Relaxed structures from a DFT study of Cl on C's site next to P on Si's site in SiC (P63mc)

They can include metastable forms and reference structures, such as a clean host or a free molecule. Learned potentials proposed many of the starting structures, and made any amorphous part.

A periodic cell (C199ClPSi199, charge +2), relaxed in r2SCAN:
400
Lattice="15.3893 0 0 -7.6947 13.3275 0 0 0 20.1545" pbc="T T T"
Si 4.613 2.665 0.002
Si 7.694 2.665 0
Si 10.775 2.665 0.002
Si -3.074 5.335 0.008
Si 3.073 5.335 0.008
Si 6.154 5.327 0.001
Si 9.235 5.327 0.001
Si -1.538 7.996 -0.001
Si 1.537 7.996 -0.001
Si -0.001 10.66 -0.002
Cl -0.001 0.003 1.848
C 6.163 0.006 1.886
C 9.225 0.006 1.886
C 1.563 2.674 1.871
C 4.606 2.663 1.893
C 7.694 2.666 1.89
C 10.782 2.663 1.893
C 13.825 2.674 1.871
C -3.077 5.343 1.895
C 3.076 5.343 1.895
C 6.154 5.326 1.89
C 9.234 5.326 1.89
C 0 5.383 1.866
C -1.544 8.008 1.889
C 1.543 8.008 1.889
C 4.615 7.983 1.885
C 7.694 7.992 1.889
C 10.773 7.983 1.885
C 6.145 10.628 1.88
C 9.243 10.628 1.88
C -3.075 10.66 1.889
C -0.001 10.667 1.889
C 3.074 10.66 1.889
C -4.595 13.32 1.883
C 4.594 13.32 1.883
Si 3.081 1.777 2.538
Si 6.156 1.783 2.525
Si 9.232 1.783 2.525
Si 12.307 1.777 2.538
Si 4.608 4.45 2.525
Si 7.694 4.442 2.523
Si 10.781 4.45 2.525
Si -1.512 4.477 2.541
Si 1.511 4.477 2.541
Si -3.074 7.107 2.523
Si -0.001 7.133 2.515
Si 3.073 7.107 2.523
Si 6.153 7.098 2.523
Si 9.235 7.098 2.523
Si -4.586 9.731 2.524
Si 4.585 9.731 2.524
Si 7.694 9.748 2.537
Si -1.533 9.773 2.523
Si 1.532 9.773 2.523
Si -3.033 12.43 2.526
Si -0.001 12.44 2.523
Si 3.032 12.43 2.526
Si -5.882 12.268 2.62
Si 5.881 12.268 2.62
P -0.001 2.58 2.782
C -0.001 1.826 4.414
C 3.073 1.78 4.425
C 6.155 1.78 4.418
C 9.233 1.78 4.418
C 12.315 1.78 4.425
C 4.617 4.447 4.42
C 7.694 4.444 4.417
C 10.771 4.447 4.42
C -1.556 4.467 4.435
C 1.555 4.467 4.435
C -3.08 7.117 4.419
C -0.001 7.118 4.413
C 3.079 7.117 4.419
C 6.155 7.109 4.417
C 9.234 7.109 4.417
C -4.616 9.772 4.416
C -1.539 9.778 4.417
C 1.538 9.778 4.417
C 4.614 9.772 4.416
C 7.694 9.773 4.423
C -6.139 12.429 4.423
C -3.074 12.442 4.418
C -0.001 12.443 4.417
C 3.073 12.442 4.418
C 6.137 12.429 4.423
Si -0.001 0.007 5.009
Si 6.162 0.006 5.047
Si 9.226 0.006 5.047
Si 4.624 2.675 5.047
Si 7.694 2.67 5.044
Si 10.764 2.675 5.047
Si -0.001 5.346 5.049
Si 6.157 5.331 5.044
Si 9.231 5.331 5.044
Si -1.539 8.001 5.044
Si 1.538 8.001 5.044
Si 4.615 7.992 5.047
Si 7.694 7.985 5.047
Si 10.773 7.992 5.047
Si -3.072 10.661 5.047
Si -0.001 10.665 5.044
Si 3.071 10.661 5.047
Si 3.102 0.014 5.065
Si 12.286 0.014 5.065
Si 1.569 2.706 5.084
Si 13.82 2.706 5.084
Si 3.09 5.348 5.055
Si 12.298 5.348 5.055
Si 6.152 10.635 5.065
Si 9.237 10.635 5.065
C -0.001 0.011 6.896
C 3.079 0.003 6.936
C 6.155 0.003 6.931
C 9.233 0.003 6.931
C 12.309 0.003 6.936
C -1.543 2.674 6.948
C 1.542 2.674 6.948
C 4.617 2.669 6.932
C 7.694 2.668 6.93
C 10.771 2.669 6.932
C -3.084 5.338 6.939
C -0.001 5.339 6.935
C 3.082 5.338 6.939
C 6.156 5.334 6.931
C 9.232 5.334 6.931
C -4.619 8 6.932
C -1.54 8.001 6.93
C 1.539 8.001 6.93
C 4.618 8 6.932
C 7.694 7.998 6.931
C -6.155 10.664 6.935
C -3.078 10.665 6.93
C -0.001 10.665 6.93
C 3.077 10.665 6.93
C 6.154 10.664 6.935
Si 1.54 0.894 7.562
Si 4.622 0.895 7.568
Si 7.694 0.893 7.564
Si 10.766 0.895 7.568
Si 13.848 0.894 7.562
Si -0.001 3.568 7.573
Si 3.086 3.565 7.574
Si 6.158 3.558 7.564
Si 9.231 3.558 7.564
Si 12.302 3.565 7.574
Si -1.542 6.226 7.566
Si 1.54 6.226 7.566
Si 4.62 6.223 7.569
Si 7.694 6.219 7.565
Si 10.768 6.223 7.569
Si -3.078 8.886 7.564
Si -0.001 8.888 7.563
Si 3.076 8.886 7.564
Si 6.155 8.882 7.568
Si 9.233 8.882 7.568
Si -4.612 11.551 7.567
Si -1.538 11.553 7.564
Si 1.536 11.553 7.564
Si 4.611 11.551 7.567
Si 7.694 11.556 7.557
C 7.694 11.556 9.448
C 1.536 0.889 9.452
C 4.616 0.891 9.457
C 7.694 0.891 9.456
C 10.772 0.891 9.457
C 13.852 0.889 9.452
C -0.001 3.558 9.46
C 3.079 3.557 9.461
C 6.156 3.556 9.457
C 9.232 3.556 9.457
C 12.309 3.557 9.461
C -1.54 6.222 9.458
C 1.539 6.222 9.458
C 4.619 6.222 9.459
C 7.694 6.221 9.457
C 10.77 6.222 9.459
C -3.079 8.887 9.456
C -0.001 8.887 9.456
C 3.078 8.887 9.456
C 6.156 8.887 9.457
C 9.232 8.887 9.457
C -4.617 11.552 9.455
C -1.539 11.553 9.455
C 1.538 11.553 9.455
C 4.616 11.552 9.455
Si -0.001 0.002 10.078
Si 3.078 0.002 10.078
Si 6.156 0.001 10.08
Si 9.232 0.001 10.08
Si 12.31 0.002 10.078
Si -1.54 2.669 10.08
Si 1.539 2.669 10.08
Si 4.619 2.668 10.082
Si 7.694 2.667 10.081
Si 10.77 2.668 10.082
Si -3.08 5.335 10.082
Si -0.001 5.337 10.082
Si 3.079 5.335 10.082
Si 6.156 5.333 10.082
Si 9.232 5.333 10.082
Si -4.617 7.998 10.081
Si -1.539 7.999 10.08
Si 1.538 7.999 10.08
Si 4.616 7.998 10.081
Si 7.694 7.996 10.081
Si -6.156 10.664 10.077
Si -3.077 10.663 10.079
Si -0.001 10.663 10.079
Si 3.075 10.663 10.079
Si 6.155 10.664 10.077
C -0.001 0.001 11.965
C 3.077 0.001 11.966
C 6.156 0.001 11.967
C 9.232 0.001 11.967
C 12.311 0.001 11.966
C -1.54 2.666 11.967
C 1.539 2.666 11.967
C 4.617 2.666 11.969
C 7.694 2.666 11.969
C 10.771 2.666 11.969
C -3.079 5.332 11.969
C -0.001 5.333 11.968
C 3.078 5.332 11.969
C 6.156 5.331 11.969
C 9.233 5.331 11.969
C -4.617 7.997 11.967
C -1.539 7.998 11.968
C 1.538 7.998 11.968
C 4.616 7.997 11.967
C 7.694 7.996 11.967
C -6.157 10.663 11.964
C -3.078 10.662 11.965
C -0.001 10.663 11.967
C 3.077 10.662 11.965
C 6.156 10.663 11.964
Si -0.001 1.778 12.592
Si 3.079 1.778 12.593
Si 6.156 1.778 12.597
Si 9.232 1.778 12.597
Si 12.309 1.778 12.593
Si -1.54 4.445 12.594
Si 1.539 4.445 12.594
Si 4.617 4.443 12.597
Si 7.694 4.443 12.599
Si 10.771 4.443 12.597
Si -3.078 7.109 12.597
Si -0.001 7.11 12.597
Si 3.077 7.109 12.597
Si 6.155 7.107 12.597
Si 9.233 7.107 12.597
Si -4.615 9.773 12.592
Si -1.538 9.774 12.595
Si 1.537 9.774 12.595
Si 4.614 9.773 12.592
Si 7.694 9.772 12.591
Si -6.156 12.439 12.59
Si -3.076 12.439 12.592
Si -0.001 12.439 12.596
Si 3.075 12.439 12.592
Si 6.155 12.439 12.591
C -0.001 1.776 14.492
C 3.078 1.777 14.49
C 6.155 1.776 14.494
C 9.233 1.776 14.494
C 12.31 1.777 14.49
C -1.539 4.444 14.489
C 1.538 4.444 14.489
C 4.616 4.442 14.493
C 7.694 4.442 14.494
C 10.772 4.442 14.493
C -3.077 7.107 14.492
C -0.001 7.108 14.492
C 3.076 7.107 14.492
C 6.155 7.106 14.493
C 9.234 7.106 14.493
C -4.614 9.77 14.487
C -1.538 9.773 14.491
C 1.537 9.773 14.491
C 4.613 9.771 14.487
C 7.694 9.771 14.488
C -6.155 12.437 14.49
C -3.075 12.437 14.488
C -0.001 12.438 14.492
C 3.074 12.437 14.488
C 6.154 12.437 14.49
Si 6.157 0 15.111
Si 9.231 0 15.111
Si -1.542 2.67 15.1
Si 1.541 2.67 15.1
Si 4.618 2.666 15.112
Si 7.694 2.666 15.115
Si 10.77 2.666 15.112
Si -0.001 5.333 15.111
Si 3.078 5.331 15.112
Si 6.156 5.329 15.114
Si 9.233 5.329 15.114
Si 12.31 5.331 15.112
Si -4.616 7.993 15.111
Si -1.539 7.996 15.113
Si 1.538 7.996 15.113
Si 4.615 7.993 15.111
Si 7.694 7.992 15.11
Si -6.151 10.654 15.097
Si -3.076 10.659 15.108
Si -0.001 10.661 15.112
Si 3.074 10.659 15.108
Si 6.15 10.654 15.097
Si -4.61 13.325 15.098
Si 4.609 13.325 15.098
Si 7.694 13.325 15.097
C -1.541 2.672 16.994
C 1.54 2.672 16.994
C 4.616 2.664 17.006
C 7.694 2.664 17.007
C 10.772 2.664 17.006
C -3.078 5.33 17.003
C -0.001 5.331 17.003
C 3.077 5.33 17.003
C 6.155 5.328 17.006
C 9.233 5.328 17.006
C -4.615 7.992 17.003
C -1.539 7.996 17.003
C 1.538 7.996 17.003
C 4.614 7.992 17.003
C 7.694 7.992 17.003
C -6.147 10.65 16.989
C 6.146 10.65 16.989
C -3.076 10.659 17.001
C -0.001 10.66 17.004
C 3.075 10.659 17.001
C -4.607 13.322 16.991
C -1.538 13.326 17.004
C 1.537 13.326 17.004
C 4.606 13.322 16.992
C 7.694 13.321 17.014
Si 1.569 0.902 17.578
Si 4.624 0.889 17.628
Si 7.694 0.889 17.631
Si 10.764 0.889 17.628
Si 13.82 0.902 17.578
Si -0.001 3.559 17.625
Si 3.082 3.558 17.632
Si 6.156 3.553 17.635
Si 9.232 3.553 17.635
Si 12.307 3.558 17.632
Si -1.542 6.22 17.631
Si 1.54 6.22 17.631
Si 4.616 6.215 17.633
Si 7.694 6.213 17.634
Si 10.772 6.215 17.633
Si -3.076 8.881 17.63
Si -0.001 8.883 17.633
Si 3.075 8.881 17.63
Si 6.152 8.871 17.625
Si 9.236 8.871 17.625
Si -4.611 11.543 17.618
Si -1.537 11.548 17.631
Si 1.536 11.548 17.631
Si 4.61 11.543 17.618
Si 7.694 11.506 17.574
C 1.557 0.89 19.495
C 4.614 0.886 19.53
C 7.694 0.888 19.529
C 10.774 0.886 19.531
C 13.831 0.89 19.495
C 6.153 3.55 19.534
C 9.236 3.55 19.534
C 0 3.555 19.529
C 3.073 3.551 19.535
C 12.316 3.551 19.535
C -1.543 6.221 19.525
C 1.542 6.221 19.525
C 4.615 6.213 19.53
C 7.694 6.215 19.532
C 10.773 6.213 19.53
C -3.079 8.883 19.529
C -0.001 8.885 19.531
C 3.078 8.883 19.529
C 6.154 8.877 19.527
C 9.234 8.877 19.527
C -4.615 11.544 19.523
C -1.539 11.55 19.53
C 1.538 11.55 19.53
C 4.614 11.544 19.523
C 7.694 11.51 19.491
Si 7.694 13.312 19.716
Si -1.534 2.674 20.138
Si 1.533 2.674 20.138
Si 0 5.352 20.148
Si -4.612 7.986 20.149
Si 4.611 7.986 20.149
Si -6.137 10.643 20.131
Si 6.136 10.643 20.131
Si -3.069 10.654 20.149
Si 3.068 10.654 20.149
Si -4.601 13.312 20.134
Si -1.535 13.326 20.149
Si 1.534 13.326 20.149
Si 4.6 13.312 20.134
Si 7.694 7.987 20.151

A periodic cell (C199ClPSi199, charge +1, net moment 1 μB), relaxed in r2SCAN:
400
Lattice="15.3893 0 0 -7.6947 13.3275 0 0 0 20.1545" pbc="T T T"
Si 6.155 0 0
Si 9.233 0 0
Si 7.694 2.666 -0.001
Si 7.694 7.997 -0.001
Si -3.079 10.662 0
Si 0 10.662 0
Si 3.078 10.662 0
C 6.155 0 1.888
C 9.233 0 1.888
C 1.541 2.664 1.876
C 4.619 2.667 1.882
C 7.694 2.666 1.888
C 10.77 2.667 1.882
C 13.848 2.664 1.876
C 0 5.334 1.875
C 3.085 5.335 1.871
C 6.157 5.332 1.886
C 9.232 5.332 1.886
C 12.304 5.335 1.871
C -4.619 7.997 1.887
C -1.542 7.998 1.882
C 1.541 7.998 1.882
C 4.618 7.997 1.887
C 7.694 7.997 1.888
C -6.156 10.661 1.887
C -3.079 10.662 1.889
C 0 10.662 1.888
C 3.078 10.662 1.889
C 6.156 10.661 1.887
C -4.617 13.325 1.883
C 4.616 13.325 1.883
C 7.694 13.319 1.872
Si 0 1.766 2.49
Si 3.082 1.775 2.506
Si 6.155 1.778 2.516
Si 9.233 1.778 2.516
Si 12.307 1.775 2.506
Si -1.548 4.448 2.49
Si 1.548 4.448 2.49
Si 4.618 4.443 2.51
Si 7.694 4.443 2.516
Si 10.771 4.443 2.51
Si -3.079 7.109 2.511
Si 0 7.114 2.506
Si 3.079 7.109 2.511
Si 6.156 7.109 2.517
Si 9.233 7.109 2.517
Si -4.617 9.773 2.517
Si -1.54 9.774 2.516
Si 1.539 9.774 2.516
Si 4.617 9.773 2.517
Si 7.694 9.773 2.517
Si -6.156 12.437 2.511
Si -3.078 12.439 2.516
Si 0 12.44 2.516
Si 3.078 12.439 2.516
Si 6.156 12.437 2.511
C 0 1.745 4.372
C 3.081 1.775 4.395
C 6.155 1.778 4.413
C 9.234 1.778 4.413
C 12.308 1.775 4.395
C 4.621 4.442 4.409
C 7.694 4.443 4.413
C 10.768 4.442 4.409
C -1.566 4.458 4.372
C 1.565 4.458 4.372
C -3.08 7.111 4.411
C 0 7.113 4.394
C 3.08 7.111 4.411
C 6.155 7.108 4.414
C 9.233 7.108 4.414
C -4.617 9.773 4.414
C -1.54 9.774 4.413
C 1.539 9.774 4.413
C 4.617 9.773 4.414
C 7.694 9.773 4.414
C -6.155 12.436 4.412
C -3.079 12.439 4.414
C 0 12.44 4.413
C 3.078 12.439 4.414
C 6.154 12.436 4.412
Si 3.077 0.005 5.025
Si 6.155 0.001 5.032
Si 9.234 0.001 5.032
Si 12.312 0.005 5.025
Si -1.521 2.676 4.979
Si 1.52 2.676 4.979
Si 4.612 2.664 5.024
Si 7.694 2.666 5.032
Si 10.777 2.664 5.024
Si 0 5.313 4.981
Si 3.084 5.334 5.018
Si 6.157 5.331 5.032
Si 9.232 5.331 5.032
Si 12.305 5.334 5.018
Si -4.617 7.997 5.034
Si -1.535 7.994 5.026
Si 1.535 7.994 5.026
Si 4.616 7.997 5.034
Si 7.694 7.996 5.035
Si -6.155 10.66 5.033
Si -3.078 10.662 5.033
Si 0 10.663 5.031
Si 3.077 10.662 5.033
Si 6.155 10.66 5.033
Si 7.694 13.321 5.02
P 0 3.555 6.719
C 0 0.005 6.931
C 3.075 0.006 6.924
C 6.155 0.001 6.925
C 9.234 0.001 6.925
C 12.314 0.006 6.924
C 1.558 2.653 6.906
C 4.609 2.664 6.924
C 7.694 2.665 6.925
C 10.78 2.664 6.924
C 13.831 2.653 6.906
C -3.075 5.327 6.924
C 3.075 5.327 6.924
C 6.154 5.331 6.926
C 9.234 5.331 6.926
C 0 5.354 6.907
C -4.615 7.995 6.927
C -1.535 7.991 6.923
C 1.534 7.99 6.923
C 4.615 7.995 6.927
C 7.694 7.996 6.927
C -6.156 10.662 6.927
C -3.077 10.662 6.925
C 0 10.664 6.921
C 3.077 10.662 6.925
C 6.156 10.662 6.927
Si 1.539 0.882 7.552
Si 4.618 0.888 7.552
Si 7.694 0.888 7.554
Si 10.771 0.888 7.552
Si 13.85 0.882 7.552
Si 3.082 3.558 7.551
Si 6.156 3.555 7.55
Si 9.233 3.555 7.55
Si 12.307 3.558 7.551
Si -1.548 6.22 7.555
Si 1.547 6.22 7.555
Si 4.618 6.22 7.556
Si 7.694 6.22 7.555
Si 10.77 6.22 7.556
Si -3.077 8.885 7.557
Si 0 8.889 7.552
Si 3.076 8.885 7.557
Si 6.155 8.883 7.556
Si 9.234 8.883 7.556
Si -4.616 11.548 7.551
Si 4.616 11.548 7.551
Si 7.694 11.546 7.556
Si -1.538 11.551 7.554
Si 1.538 11.551 7.554
C -1.584 6.239 9.444
C 1.583 6.239 9.444
C 0 8.904 9.445
C 1.548 0.86 9.461
C 4.62 0.886 9.454
C 7.694 0.889 9.453
C 10.769 0.886 9.454
C 13.841 0.86 9.461
Cl 0 3.554 9.461
C 3.097 3.555 9.46
C 6.163 3.557 9.45
C 9.226 3.557 9.45
C 12.292 3.555 9.46
C 4.618 6.218 9.455
C 7.694 6.22 9.452
C 10.771 6.218 9.455
C -3.082 8.895 9.454
C 3.082 8.895 9.454
C 6.156 8.883 9.453
C 9.233 8.883 9.453
C -4.615 11.541 9.45
C 4.615 11.541 9.45
C 7.694 11.548 9.455
C -1.54 11.553 9.452
C 1.54 11.553 9.452
Si 4.656 2.657 10.085
Si 7.694 2.663 10.078
Si 10.733 2.657 10.085
Si 3.091 5.341 10.096
Si 6.159 5.335 10.079
Si 9.23 5.335 10.079
Si 12.298 5.341 10.096
Si -4.616 8 10.078
Si -1.536 8.027 10.095
Si 1.536 8.027 10.095
Si 4.615 8 10.078
Si 7.694 7.995 10.077
Si -3.075 10.661 10.078
Si 0 10.671 10.077
Si 3.075 10.661 10.078
Si 6.154 10.655 10.078
Si 9.235 10.655 10.078
Si -4.588 13.292 10.085
Si -1.533 13.323 10.079
Si 1.532 13.323 10.079
Si 4.588 13.292 10.085
Si 7.694 13.305 10.099
Si 1.792 2.513 10.195
Si 13.597 2.513 10.195
Si 0 5.873 10.286
C 6.157 0 11.968
C 9.232 0 11.968
C 1.555 2.653 11.999
C 4.623 2.664 11.972
C 7.694 2.666 11.966
C 10.765 2.664 11.972
C 13.834 2.653 11.999
C -3.079 5.333 11.974
C 0 5.327 12.032
C 3.079 5.333 11.974
C 6.156 5.33 11.966
C 9.233 5.33 11.966
C -1.555 8.012 11.983
C 1.554 8.012 11.983
C 4.619 7.996 11.966
C 7.694 7.996 11.965
C 10.77 7.996 11.966
C -6.155 10.66 11.966
C -3.079 10.665 11.967
C 0 10.663 11.968
C 3.078 10.665 11.967
C 6.155 10.66 11.966
C -4.612 13.322 11.972
C 4.611 13.322 11.972
C 7.694 13.321 11.975
Si 0 1.758 12.616
Si 3.11 1.758 12.633
Si 6.164 1.774 12.605
Si 9.225 1.774 12.605
Si 12.279 1.758 12.633
Si -1.55 4.449 12.618
Si 1.55 4.449 12.618
Si 4.624 4.444 12.606
Si 7.694 4.443 12.6
Si 10.765 4.444 12.606
Si -3.083 7.119 12.609
Si 0 7.144 12.608
Si 3.083 7.119 12.609
Si 6.157 7.109 12.598
Si 9.232 7.109 12.598
Si -4.615 9.772 12.599
Si -1.544 9.783 12.608
Si 1.543 9.783 12.608
Si 4.614 9.772 12.6
Si 7.694 9.771 12.599
Si -6.151 12.429 12.606
Si -3.071 12.434 12.605
Si 0 12.438 12.601
Si 3.07 12.434 12.605
Si 6.15 12.429 12.606
C 0 1.777 14.496
C 3.083 1.774 14.508
C 6.157 1.776 14.496
C 9.232 1.776 14.496
C 12.306 1.774 14.508
C -1.542 4.441 14.5
C 1.541 4.441 14.5
C 4.618 4.442 14.496
C 7.694 4.442 14.493
C 10.771 4.442 14.496
C -3.079 7.108 14.498
C 0 7.12 14.504
C 3.078 7.108 14.498
C 6.156 7.108 14.492
C 9.233 7.108 14.492
C -4.616 9.774 14.493
C -1.539 9.779 14.499
C 1.538 9.779 14.499
C 4.616 9.774 14.493
C 7.694 9.773 14.492
C -6.155 12.438 14.496
C -3.077 12.439 14.496
C 0 12.44 14.495
C 3.076 12.439 14.496
C 6.154 12.438 14.496
Si 6.157 -0.001 15.121
Si 9.232 -0.001 15.121
Si 1.541 2.666 15.125
Si 4.624 2.667 15.126
Si 7.694 2.667 15.121
Si 10.765 2.667 15.126
Si 13.848 2.666 15.125
Si 0 5.339 15.119
Si 3.082 5.333 15.123
Si 6.158 5.333 15.118
Si 9.231 5.333 15.118
Si 12.307 5.333 15.123
Si -4.618 7.997 15.119
Si -1.54 8.002 15.124
Si 1.539 8.002 15.124
Si 4.618 7.997 15.119
Si 7.694 7.996 15.117
Si -3.078 10.662 15.121
Si 0 10.665 15.123
Si 3.077 10.662 15.121
Si 6.155 10.659 15.119
Si 9.234 10.659 15.119
Si -4.614 13.321 15.126
Si 4.613 13.321 15.126
Si 7.694 13.323 15.121
C 0 -0.001 17.004
C 6.156 0 17.007
C 9.233 0 17.007
C -1.54 2.665 17.006
C 1.539 2.665 17.006
C 4.618 2.666 17.008
C 7.694 2.666 17.006
C 10.77 2.666 17.008
C -3.08 5.332 17.006
C 0 5.332 17.003
C 3.079 5.332 17.006
C 6.156 5.331 17.004
C 9.232 5.331 17.004
C -4.618 7.998 17.005
C -1.541 7.999 17.008
C 1.54 7.999 17.008
C 4.618 7.998 17.005
C 7.694 7.997 17.004
C -6.156 10.661 17.004
C -3.079 10.663 17.007
C 0 10.664 17.009
C 3.078 10.663 17.007
C 6.155 10.661 17.004
C -4.616 13.326 17.008
C 4.616 13.326 17.008
Si 1.539 0.887 17.636
Si 4.618 0.888 17.638
Si 7.694 0.889 17.638
Si 10.771 0.888 17.638
Si 13.849 0.887 17.636
Si 0 3.556 17.634
Si 3.079 3.555 17.636
Si 6.157 3.556 17.637
Si 9.232 3.556 17.637
Si 12.309 3.555 17.636
Si -1.54 6.222 17.635
Si 1.539 6.222 17.635
Si 4.619 6.222 17.635
Si 7.694 6.221 17.636
Si 10.77 6.222 17.635
Si -3.08 8.886 17.638
Si 0 8.887 17.638
Si 3.079 8.886 17.638
Si 6.156 8.885 17.636
Si 9.233 8.885 17.636
Si -4.617 11.548 17.638
Si 4.617 11.548 17.638
Si 7.694 11.547 17.634
Si -1.539 11.551 17.639
Si 1.539 11.551 17.639
C 1.539 0.887 19.526
C 4.617 0.888 19.53
C 7.694 0.889 19.532
C 10.772 0.888 19.53
C 13.85 0.887 19.526
C 0 3.554 19.525
C 3.079 3.555 19.526
C 6.157 3.555 19.53
C 9.232 3.555 19.53
C 12.31 3.555 19.526
C -1.541 6.221 19.526
C 1.54 6.221 19.526
C 4.62 6.222 19.526
C 7.694 6.221 19.529
C 10.769 6.222 19.526
C -3.08 8.886 19.53
C 0 8.886 19.531
C 3.079 8.886 19.53
C 6.156 8.885 19.53
C 9.232 8.885 19.53
C -4.618 11.549 19.53
C 4.617 11.549 19.53
C 7.694 11.547 19.525
C -1.54 11.551 19.532
C 1.539 11.551 19.532
Si 1.54 2.665 20.145
Si 4.618 2.666 20.15
Si 10.771 2.666 20.15
Si 13.849 2.665 20.145
Si 0 5.333 20.145
Si 3.082 5.334 20.143
Si 12.307 5.334 20.143
Si -1.541 7.998 20.15
Si 1.54 7.998 20.15
Si 7.694 13.322 20.144
Si 6.156 5.332 20.152
Si 9.232 5.332 20.152
Si -4.619 7.997 20.152
Si 4.618 7.997 20.152
Si -6.156 10.661 20.152
Si 6.156 10.661 20.152
Si -4.617 13.326 20.15
Si 4.616 13.326 20.15
